Computed values

crystal; space group; theory; atomic volume [A^3/atom]
V2PaNa3Te6; C2/m; r2SCAN+rVV10; 28.0